formula	space group	case	theory	DFT-r2SCAN HCOO adsorption energy [eV]
α-Sr2VO4	I4/mmm	(001) surface	r²SCAN	-2.56